methylated amorphous SiO2 (a model of SiOCH), with 2.8 Si-CH3 and 1.4 OH per nm², reaction O-H* + Mo(C6H6)2 → O-Mo(C6H6)(C6H6·H)*, 1.45 nm² cell / optB88-vdW//r²SCAN+rVV10 (remark: not checked against measurements; a structure isn't fully relaxed; one patch of a glass that a learned potential made; the slab may have a lower form) / E(adsorbed products) − E(separated reactants) -0.75 eV
Ru(C$_{2}$H$_{5}$)F$_{4}$* dissociation to Ru(C$_{2}$H$_{4}$)F$_{4}$* + H* at the (0001) surface of ruthenium / RPBE//rev-vdW-DF2 (remark: this method puts whole depositions too far uphill) / reaction energy E$_{rxn}$, non-interacting separate adsorbates -0.33 eV
CH$_{3}$CH$_{2}$OH* dissociation to CH$_{2}$CH$_{2}$OH* + H* at the (110) surface of molybdenum / RPBE//rev-vdW-DF2 (remark: not checked against measurements) / reaction energy E$_{rxn}$, non-interacting separate adsorbates -0.18 eV